Calculated properties

| formula | system | functional | remark | excess energy over the rutile-type (P42/mnm) bulk crystal [meV per cation] | E_bulk(parent crystal) − E_bulk(rutile, P42/mnm) [meV per cation] |
|---|---|---|---|---|---|
| substrate-free film of 10 cation layers cut parallel to (100) from crystalline TiO2 of the α-PbO2 structure type (Pbcn) | indexed with a = 4.5 Å, b = 5.5 Å, c = 4.9 Å, no adsorbates | PBEsol on r²SCAN+rVV10 geometries | not checked against measurements; these methods wrongly put other TiO2 phases below rutile | 194.5 | -23.0 |